{"compound": "vertical AlOCl/BiITe heterostructure of monolayers", "method": "r²SCAN+rVV10 with HSE06 band edges", "remark": "this method failed a lab check: barrier for holes", "hole barrier from the lower sheet into the upper [eV]": 3.13}
{"compound": "Cmcm ScGe(010) on Im-3 IrP3(110)", "method": "r²SCAN+rVV10", "remark": "this method failed a lab check: work of separation", "work of separation [J/m²]": 2.34}
{"compound": "Fm-3m LaP(100)/P-62m CaAgAs(10-10) interface", "method": "r²SCAN+rVV10", "work of separation [J/m²]": 1.19, "shortest distance across [Å]": 2.60, "interface dipole [eV]": -0.675}
{"compound": "P4₂/mnm SnO₂(100) covered by Pnma LaLuO₃(100)", "method": "r²SCAN+rVV10 with HSE06 band edges", "valence offset (film less substrate) [eV]": 0.779, "conduction offset (film less substrate) [eV]": 4.48}